Computed values

Compound  Space group  Case  Functional  Remark  Result
amorphous In-Zn oxide (In:Zn = 1:2)  -  O atom (bonded to 1 In and 3 Zn at 2.00 to 2.20 Å), defect-free, quenched sample 3  r2SCAN with semicore states  such values missed their lab check; a learned potential made the glass  C_Q (e²qQ/h) of ¹⁷O -2.83 MHz
a-InGaO (In:Ga = 1:5)  -  Ga atom (bonded to 5 O; 3.65 Å from the defect) at an O vacancy holding one H (charge +1; as H on metal; the missing O was bonded to 3 Ga; nearest metals Ga at 1.5 Å, Ga at 1.9 Å, Ga at 3.4 Å, Ga at 3.6 Å and Ga at 3.6 Å)  LAK on r2SCAN geometries  such values missed their lab check; a learned potential made the glass; includes a lasting rearrangement of the glass  nuclear quadrupole coupling constant C_Q of ⁷¹Ga 17.6 MHz
cubic BAs  -  C-C pair (CAs–CAs), charge 0, Cs symmetry, local vibrational mode: the 2nd highest of 12 found about its light atoms  HSE06 at r2SCAN's lattice  the structure may be metastable in r2SCAN; further local modes may be missing  harmonic wavenumber for a supercell of 64 lattice sites with single-k-point sampling 902 cm⁻¹
hydroxylated (0001) surface of α-Al₂O₃ at a bridging OH coverage of 15.3 nm⁻²  -  band of the bend of CH bonded to two C (the 5th highest in wavenumber of 9 such; 2 modes per cell) at the reacting site after the step O-H* + SiPh(OMe)3 → O-SiPh(OMe)2* + MeOH, 1.4 nm² cell  rev-vdW-DF2  not checked against measurements; the product may have lower forms  per-cell infrared absorption intensity for light polarized normal to the surface 0.7 km/mol
Al₃Hf  I4/mmm  unsupported 1.16-nm-thick nanosheet with (101) faces, made, D022 structure, 13 atomic layers, both faces Al-terminated and cut 0.90 Å above the next Al layer  r²SCAN  this method missed its lab check on elements' work functions; partly reconstructed from the ideal cut  Φ 4.20 eV
clean rutile GeO₂(110)  -  ordered monolayer of the amine C4H11N (R-NH2 → RNH2*, R = butyl), 3.74 molecules per nm², 2 per cell  BEEF-vdW on rev-vdW-DF2 geometries  not checked against measurements; sensitive to the slab's thickness  grafting energy per molecule from the vapour onto the ungrafted surface (favourable when negative) -1.31 eV
a single Pt adatom on monolayer WSe2 under 3% of biaxial tension  -  -  rev-vdW-DF2  the same calculation in r2SCAN+rVV10 missed its lab check on barriers  E_a for hopping along the fast-diffusion direction 0.688 eV
rutile SnO₂  -  Cu incorporated on the Sn sublattice (CuSn), charge -1, 2 unpaired electrons, no free-carrier scattering, 1e20 defects/cm³, averaged over directions  r2SCAN + T-matrix and Boltzmann transport  this method missed its lab check on dopants that give free carriers; leaves out scattering by the defect's spin or reorientation  LTC at 300 K with the defect modelled solely by its mass difference ΔM 43.4 W m⁻¹ K⁻¹
amorphous In-Zn oxide (In:Zn = 1:1)  -  Zn atom (bonded to 4 O; 2.34 Å from the defect) at interstitial H (charge -1; as a hydroxyl; nearest metals Zn at 2.3 Å, Zn at 2.5 Å, In at 2.8 Å, Zn at 3.3 Å and In at 3.3 Å)  r²SCAN  not checked against measurements; a learned potential made the glass; it may ionize in a larger cell; metals trap two of the electrons, and in HSE06 such forms are almost never as stable as charge +1; without the cell's charged background, about 0.2 eV higher per unit of positive charge; with the core hole its sign may differ  initial-state chemical shift of the Zn 1s binding energy from its mean in the defect-free film -0.04 eV; Zn 1s binding energy shift without final-state effects, relative to the same atom in the absence of the defect -0.23 eV
oxidation of the Ge–H bond in the SiGe cluster model GeH(SiH₃)₂–H by HO₂⁻ in water  -  3 further explicit waters, etchant at 1 mol/L, one-step oxidation  ωB97M-V/SMD//B3LYP-D4  this method missed its lab check; the change with temperature is unreliable; probably too high, as this functional overestimates saddles with a long O-O bond; ωB97M-V's barriers for Ge and SiGe are far above those from measured etch rates  activation free energy at 80 °C (largest rise from the reactants or any earlier minimum) 140.4 kJ mol⁻¹; log10 of the reaction rate per bond in 1/s from the Eyring equation at 80 °C with 1 M etchant -7.9
thermal ALD of Ru on Ru(0001) using Ru(DMPD)2 and H₂O  -  doses: 10 Pa for 2 s then 100 Pa for 10 s, with 5 s purges, dmpd: 2,4-dimethylpentadienyl  a mean-field microkinetic model on rev-vdW-DF2 (worse than guessing on published processes)  this model missed its lab check; the model has no sink for the precursor's carbon, so any that stays limits growth; self-limited growth  net growth per cycle (GPC) of Ru at 300 °C 1.4 atoms/nm²; net growth per cycle (GPC) of Ru at 400 °C 1.7 atoms/nm²
alpha-quartz SiO2  P3221  Ga on Si's site next to interstitial Li, charge +1, spin 1/2, about C1 symmetry  PBEsol on HSE06 geometries  HSE06, which gave the structure, may spread the hole too far  integrated spin density summed over all Ga sites 0.00 electrons; integrated spin density summed over all Li sites 0.00 electrons; integrated spin density summed over all O sites 1.02 electrons; integrated spin density summed over all Si sites -0.02 electrons
reaction NiCp(NO)* → Ni(NO)* + (Cp)* on Si-terminated NiSi2(111) precovered with 15.6 Ni per nm²  -  1.15 nm² cell  r2SCAN+rVV10//rev-vdW-DF2  the same calculation in rev-vdW-DF2 missed its lab check on clean surfaces' barriers; the surface itself rearranges; the clean surface was searched harder than the layer; it binds differently on the clean surface  change in transition-state energy from the clean surface, with both energies relative to the gas -1.02 eV
single Al atom adsorbed on the Mo(110) surface at a biaxial tensile strain of 1.5%  -  -  r2SCAN+rVV10  not checked against measurements  E_a for hopping along the fast-diffusion direction 0.500 eV
CH₃C(CH₂)OH* → CH₃C(CH)OH* + H* step on the (001) face of Al/Cu-terminated η2-CuAl, indexed with b < c < a  -  -  harmonic transition-state theory on r2SCAN+rVV10//rev-vdW-DF2  the same calculation in rev-vdW-DF2 missed its lab check on barriers  log₁₀ of the forward rate constant k_f (s⁻¹) at 200 °C -2.2; log₁₀ of the forward rate constant k_f (s⁻¹) at 300 °C 0.6; log₁₀ of the forward rate constant k_f (s⁻¹) at 400 °C 2.7; lg(k_rev/s⁻¹) at 300 °C, site-normalised, unit coverages 4.3; common logarithm of the reaction probability per molecule striking the surface from the gas at 300 °C -2.1
perovskite SrZrO₃ supercell of 8 formula units with 1 Zr replaced by Ga and 1 H added interstitially  -  lowest arrangement found, stress-free, space group P1, pseudocubic axes a ≤ b ≤ c, single domain at 0 K and fixed strain  r2SCAN+rVV10 with PBEsol's Born charges and ε∞  not checked against measurements; the cell is polar, so this may be a frozen ferroelectric's response  c-axis relative permittivity between −1 and +1 MV/cm 35.7; c-axis induced polarization at E = 1 MV/cm 3.07 μC cm⁻²; ESD at 1 MV/cm along c 1.53 J/cm³
a-SiOₓ (x = 1.5, Si₄₄O₆₆ model)  -  reaction Si-Si + HCl → Si-Cl + H-Si of one molecule with one Si-Si bond, at one 2.31 Å bond picked as typical, with the attacked Si bonded to 1 O and 3 Si, and the leaving Si to 3 O and 1 Si at angles of 105°, 111° and 116° to the bond  r2SCAN+rVV10  the glass is a bond-switching model  zero-point contribution to the precursor-state energy (referenced to the gas-phase molecule and pristine glass) 0.06 eV; ZPE correction to the reaction energy (from the gas-phase molecule and pristine glass) 0.10 eV
6-layer MoS₂ in AbA BcB CaC BcB CaC AbA stacking  -  sites lettered from the bottom, anions in capitals  optB86b-vdW  not checked against measurements; this method probably binds layers somewhat too strongly  interlayer binding energy E_b per interface 25.23 meV/Å²
4H-SiC(112̄0) with 7.5 F per nm² adsorbed onto the initially bare surface  -  1.07 nm² cell  HSE06//r2SCAN+rVV10  r2SCAN+rVV10 missed its lab check on level shifts  vacuum-level shift ΔE_vac from the unmodified surface, with the slab-interior potential as reference 1.11 eV
Ni₃Si  Pm3̄m  Li incorporated on the Si sublattice (LiSi), rich limits set by the pure elements or spontaneous vacancies, ignoring other compounds  r²SCAN  not checked against measurements  heat of solution of bulk lithium at the Ni-rich limit 0.23 eV; heat of solution of bulk lithium at the Si-rich limit 1.97 eV
layered hexagonal GaN co-doped with 4.17 cat% Li and 8.33 cat% Hf, held flat  -  stress-free, one quasi-random Ga42Hf4Li2N48 cell  r2SCAN+rVV10  -  cell volume divided by the number of cation sites 22.61 Å³; ratio of the c to the a lattice parameter 1.396
bare (111)-oriented rhodium surface  -  ordered monolayer of the thiol C2H6S (R-SH → RS* + ½ H2, R = ethyl), 5.36 molecules per nm², 1 per cell  optB88-vdW on rev-vdW-DF2 geometries  this kind of calculation missed its lab check; such changes were mostly too negative; noisy by about 0.05 eV  overlayer-induced change in work function ΔW -1.82 eV
Si  -  Si self-interstitial (Siᵢ), net spin 0 μB at charge 0 and 1 μB at charge -1  HSE  -  ε(0/-) − E_v 1.11 eV; E_c − ε(0/-) 0.03 eV
a Si dangling bond (backed by three C) with As in place of the Si near the interface of nitrided SiO2 on the polar faces of 4H-SiC  -  0.7 Å into the 4H-SiC from interface 1, the Si face, (0001), of 4H-SiC against nitrided SiO2  HSE  one site in one model; shallow levels aren't counted  trap charge state in equilibrium with E_F at E_v of 4H-SiC 1 e; stable defect charge in the n-type limit (E_F = E_CBM) of 4H-SiC 0.00 e
Al on Hf's site in a stack of amorphous HfO2 and amorphous SiO2 between TiN(001) electrodes with 1.7 more O per nm²  -  9.3 Å from the electrode's outer plane at interface 1 (with the amorphous HfO2) and 2.9 Å from the boundary between the oxides, in the amorphous HfO2, at a site bonded to 7 O, 8.6×10¹³ per cm²  r²SCAN  one site in one model; the charge is unsure  defect charge q for the Fermi level at that of the electrode -1 e
gas-phase ligand-exchange reaction TaH₃I₂ + AlH₃ → TaH₄I + AlH₂I  -  -  ωB97X-D3(BJ)  -  R_Ta–I (reacting bond in reactant 1) 2.59 Å; Mayer bond order of the reacting Ta-I bond in the first reactant 1.25; Hirshfeld charge q_Ta in reactant 1 0.38 e; length of the reacting Al–H bond in the second reactant 1.59 Å; Mayer bond order in reactant 2 of the Al–H bond involved in the reaction 0.95; Hirshfeld charge at the Al center of the second reactant 0.49 e
gas-phase reaction Co(triaz)3 → Co(triaz)2 + triaz  -  triaz: 1,3-diisopropyltriazenido  a collision-limit estimate on PBE0-D3(BJ)  not checked against measurements; the functionals disagree widely; a ground state's spin is unsure  log10 of an upper bound on the high-pressure rate constant in s⁻¹ at 200 °C 6.7; log10 of an upper bound on the high-pressure rate constant in s⁻¹ at 300 °C 9.9; log10 of an upper bound on the high-pressure rate constant in s⁻¹ at 400 °C 12.1
reaction HF + Si(OH)₃(SbH₂) → SiF(OH)₃ + SbH₃ in aqueous solution  -  undissociated molecules at 1 mol/L in pure water, no explicit solvent  ωB97M-V/C-PCM//B3LYP-D4  checked against only a few measurements  Gibbs free energy change for the reaction at 25 °C -133.1 kJ mol⁻¹
fluorine-terminated m-HfO₂(001) with a bridging F density of 7.6 nm⁻²  -  surface Hf atom (bonded to 4 O, 2 F and H, and to C of the adsorbate; 1.0 Å below the adsorbate-free surface's top heavy atom) beside intact adsorbed ZnEt2, coverage 0.95 per nm²  PBEsol ΔSCF on r2SCAN+rVV10 geometries  its lab check passed, but had no case like this; one of several forms of this termination; the surface is metastable, as it has a lower form; its calibration, in a metal, may not carry over; less sure for a transition metal in a compound  Hf 4f7/2 core-level binding energy (CLBE, from the surface's pre-adsorption vacuum level, aligned to one measured peak) 22.31 eV
non-crystalline In–Ga–Zn oxide with [In]:[Ga]:[Zn] = 2:1:3  -  Zn atom (bonded to 4 O; 2.43 Å from the defect) at interstitial H (charge +1; as a hydroxyl; nearest metals Zn at 2.4 Å, In at 2.5 Å, Zn at 2.7 Å, In at 2.7 Å and Ga at 3.0 Å)  r²SCAN  such values missed their lab check; a learned potential made the glass; includes a lasting rearrangement of the glass  ⁶⁷Zn quadrupolar coupling constant C_Q 23.2 MHz; EFG asymmetry parameter η 0.35
O vacancy with extra N near the As-terminated GaAs(001)/Al₂O₃ interface  -  1.8 Å into the amorphous Al2O3 from interface 1, the upper As-terminated (001) face of GaAs against Al2O3  r²SCAN  one site in one model; not checked against measurements  ΔE_rxn for passivation at E_F = (E_C + E_V)/2 of GaAs (molecular N₂ reservoir, negative = exothermic) -3.91 eV; passivation ΔE (exothermic negative) for reaction with NH₃ giving off 3/2 H₂, Fermi level at gap center of GaAs -2.92 eV
GaN  -  B-Mn pair (BGa–MnGa), charge +2, spin 1, about Cs symmetry, nucleus: B with 3 N at 1.53 Å, part of the defect, 3.64 Å from the atom with the most spin  PBEsol on HSE06 geometries  -  ¹¹B Fermi contact term A_iso -0.12 MHz; A_dip(¹¹B) (A∥ = A_iso + 2A_dip) 0.51 MHz; ¹¹B quadrupolar coupling constant C_Q 3.32 MHz; spin-up minus spin-down electron count in the atom's Voronoi cell 0.003 electrons